DFT results

| formula | case | theory | Q_Bader of Co (ground state) [e] | q_Bader(Co) with the core hole (hole charge included) [e] | local spin moment m_s(Co) in the ground state [μB] | spin moment on the cobalt atom in the core-hole final state [μB] |
|---|---|---|---|---|---|---|
| pristine cobalt (0001) substrate | surface Co atom (bonded to 9 Co, and to C of the adsorbate; 0.1 Å above the adsorbate-free surface's top heavy atom; one of 3 alike) beside intact adsorbed benzene, surface coverage 1.19 nm⁻² | r2SCAN on r2SCAN+rVV10 geometries | 0.13 | 0.01 | 1.63 | 0.34 |